| Formula | Space group | Method | Remark | Result |
|---|---|---|---|---|
| Y2Ge | Ima2, no. 46 | r2SCAN | the magnetic order is undecided | maximum atomic magnetic moment μ_max 0.19 μ_B; net magnetization 0.01 T; absolute value of the spin polarization at EF 9 %; min(E_non-FM) − EFM 1 meV per magnetic atom |
| K3SnOF5 | P21 | HSE06 | - | calculated band-gap energy 4.8 eV |
| Ca3NbO5 | P21/c, no. 14 | r2SCAN | - | enthalpy of formation -3.1 eV/atom |
| Ga2SiO3 | P21, no. 4 | r2SCAN | - | enthalpy of formation -2.0 eV/atom |
| MgSc2S4 | C2/m | r2SCAN | - | elastic shear modulus 46 GPa; Young's modulus 117 GPa |
| RuTaO5 | P21/c, no. 14 | r2SCAN+rVV10 | - | mass density 7.71 g cm⁻³; formation energy with respect to competing phases 16 meV/atom; E_coh 6.27 eV/atom |
| Fe4Mo3O14 | P42/mnm | r2SCAN+U | - | energy gain of noncollinear order over the lowest collinear state 4.6 meV per magnetic atom; energy gain of noncollinear order at fixed geometry 9.3 meV per magnetic atom; E(lowest coplanar or collinear) − E(noncoplanar) 0.0 meV per magnetic atom; energy lowering from the trial's own spin structure to the most stable one found, whether collinear or non-collinear 4.6 meV per magnetic atom; spin-spin angle θij of the nearest noncollinear pair 109 deg; net magnetic moment per magnetic atom with unconstrained spin directions 0.96 μ_B |
| ScTiSbO6 | P321, no. 150 | r2SCAN+rVV10 | - | V/N 11 Å^3/atom |